Simulation summary

| crystal | method | shortest Y-F bond in the coordination sphere of the central atom [Å] | longest Y–F coordination distance at the Y center [Å] | IAO charge on the central Y [e] | atoms-in-molecules (AIM) charge of the central Y atom [e] | central atom–central atom distance [Å] |
|---|---|---|---|---|---|---|
| gaseous [YF3]2 | PBE0-D3(BJ) | 1.979 | 2.190 | 1.67 | 2.35 | 3.511 |